[DD-RSH-CAM] diamond cubic Si (space group Fd-3m), Nb on Si's site (remark: less sure for a partly filled d or f shell): transition level above valence band (+1/0) = 0.32 eV, transition level below conduction band (+1/0) = 0.76 eV, transition level above valence band (0/-1) = 0.68 eV, transition level below conduction band (0/-1) = 0.41 eV [expt.: Si (Fd-3m): defect level below the conduction band 0.62 eV (for Nb, donor, Nb implanted, junction space-charge techniques), defect level below the conduction band 0.28 eV (for Nb, acceptor, Nb implanted, junction space-charge techniques)]
[r²SCAN] bixbyite In2O3 (space group Ia-3), P on O's site, net spin 1 μB at charge +4 and 0 μB at charge +3 (remark: it has rearranged away from the named sites; one charge is never the lowest (negative U); this method missed its lab check): transition level above valence band (+4/+3) = 0.70 eV, transition level below conduction band (+4/+3) = 0.97 eV
[HSE] m-zirconium dioxide, point defect Si_Zr, lowest-energy configuration for each charge state (remark: not checked against measurements): transition level above valence band (0/-1) = 4.78 eV, pressure coefficient of the transition level's height above the valence band (0/-1) = 8 meV/GPa, pressure coefficient of the transition level's depth below the conduction band (0/-1) = -11 meV/GPa
[DD-r²SCAN] monoclinic HfO2 (space group P21/c), vacancy of O next to a vacancy of O, in its lowest form at each charge (remark: its two charges lie on unlike sites or axes; not checked against measurements): transition level above valence band (+1/0) = 4.69 eV, pressure coefficient of the transition level's height above the valence band (+1/0) = 7 meV/GPa, pressure coefficient of the transition level's depth below the conduction band (+1/0) = 1 meV/GPa
[DD-RSH-CAM] rutile magnesium fluoride (space group P42/mnm), point defect Cu_i (remark: a lower state may be missing; less sure for a partly filled d or f shell; the carriers may be the host's own; a charge may not be stable; the host's gap may be too wide; this method missed its lab check): transition level above valence band (+3/+2) = 3.18 eV, transition level below conduction band (+3/+2) = 11.03 eV
[HSE06 on r²SCAN geometries] an extra Al atom in borophosphosilicate glass with three B and two P to 14 Si, mean over cells' lowest sites (remark: not checked against measurements; the glass is a bond-switching model): transition level above valence band (+3/+1) = 1.57 eV, transition level above valence band (+1/0) = 4.50 eV
[r²SCAN+rVV10] Cr on Hf's site in free-standing monolayer 1T-HfS2 (remark: the carrier is lower when delocalised; such values missed their lab check): transition level above valence band (+1/-1) = -0.14 eV, transition level below conduction band (+1/-1) = 1.77 eV, transition level relative to the vacuum level (+1/-1) = -6.85 eV
[HSE] wurtzite beryllia (space group P63mc), point defect Hf_Be (remark: spin-orbit coupling matters here, and is left out; less sure for a partly filled d or f shell; the host's gap may be too narrow): transition level above valence band (+2/+1) = 5.60 eV, transition level below conduction band (+2/+1) = 3.96 eV, transition level above valence band (+1/0) = 6.76 eV, transition level below conduction band (+1/0) = 2.81 eV, transition level above valence band (0/-1) = 7.81 eV, transition level below conduction band (0/-1) = 1.75 eV